First-principles data

[HSE06 hybrid DFT] tetragonal YCu4Al2 [I4/mmm, no. 139], point defect Au_Cu, sublattice concentration 1/16: near-Fermi-level density of states (DOS, window half-width ≈ 0.4 eV) = 0.304 states/eV per atom
[HSE06 hybrid DFT] PtZn3 [Pm-3m], neutral Pt vacancy, 32-atom cell: near-Fermi-level density of states (DOS, window half-width ≈ 0.4 eV) = 0.257 states/eV per atom
[HSE06 hybrid DFT] Sc4SiAsS2 [P2/m], neutral As vacancy, 32-atom cell, from the pure elements (remark: doubtful: it includes the strain energy of another functional's geometry): E_form = 3.64 eV
[DFT (PBEsol)] ε-indium sulphide, point defect Ag_In, sublattice concentration 1/16: net magnetic moment of the simulation cell (spin only) = 2 Bohr magnetons, largest local magnetic moment (spin contribution) = 0.356 Bohr magnetons
[HISS] monoclinic Ge8S3Se3Te2 [Cm, no. 8], sheet, 2L: calculated E_gap = 1.48 eV
[DFT (PBEsol)] rhombohedral Zr2InN [R-3m, no. 166], (11-20) face, film 8.1 angstroms in thickness: workfunction = 3.44 eV
[LAK] monoclinic dibarium silicate [P21/m, no. 11] (remark: doubtful: it includes the strain energy of another functional's geometry): E_form = -3.22 eV atom⁻¹; vs measured: Ba2SiO4 (Pnma): formation enthalpy = -2287.8 kJ/mol (298 K)
[r2SCAN meta-GGA] BaSrLa2Ni2O8 [Amm2]: near-Fermi-level density of states (DOS, window half-width ≈ 0.4 eV) = 0.161 states/eV per atom